{"formula": "CsYHgTe3", "sg": "Cmcm", "xc": "r2SCAN+rVV10", "remark": "without LO-TO splitting", "highest Γ-point phonon frequency [cm^-1]": 173}
{"formula": "LaPdBi2", "sg": "P4/nmm", "xc": "DFT-r2SCAN", "atomic volume [Å^3/atom]": 27.6}